bare Ta(110), ordered monolayer of the sulfonic acid C6H6O3S (R-SO3H → RSO3* + ½ H2, R = phenyl), 3.72 molecules per nm², 2 per cell; rev-vdW-DF2 (remark: a ring has leant over, and binds through its carbons); average number of bonds formed with the substrate 7 per molecule; average O–Ta bond length (molecule–surface) 2.19 Å; average C–Ta bond length (molecule–surface) 2.39 Å